Computed values

Calculations on monolayer MoSe<sub>2</sub> capped with one MoSSe layer (Se-Mo-S, S facing up) in AbA BaB stacking order (stacking listed bottom to top, anions in uppercase, layers strained to a common in-plane lattice constant) with rev-vdW-DF2 in Quantum ESPRESSO on VASP's geometries (remark: not checked against measurements; a Janus layer's step is sensitive to this code's pseudopotentials) yield a ΔV (top vacuum − bottom vacuum) of -672.0 mV.

Calculations on 5-layer WS<sub>2</sub> with AbA BaB AbA BaB AbA stacking (stacking sequence read from the bottom up, capital letters denote anions) with HSE06-D3(BJ) on r2SCAN+rVV10 geometries (remark: not checked against measurements) yield a ΔV (top vacuum − bottom vacuum) of 0.0 mV and a 2D electric polarization along the upward surface normal of 0.000 pC/m.

Calculations on a 4-layer stack of BN in Ab Bc Ca Bc stacking (stacking sequence read from the bottom up, capital letters denote anions) with HSE06-D3(BJ) on r2SCAN+rVV10 geometries (remark: not checked against measurements) yield a ΔV (top vacuum − bottom vacuum) of 116.8 mV and a 2D electric polarization along the upward surface normal of 1.034 pC/m.

With HSE06-D3(BJ) on r2SCAN+rVV10 geometries, we obtain for a bilayer of α-In2Se3 (fourfold side up) on α-In2Se3 (fourfold side down) in AbBcA BaCcB stacking (under a vertical pressure of 4 GPa, sites lettered from the bottom, anions in capitals) (remark: not checked against measurements; a layer's own planes slip at some shifts, so it may keep its form only by symmetry) a ΔV (top vacuum − bottom vacuum) of 40.1 mV.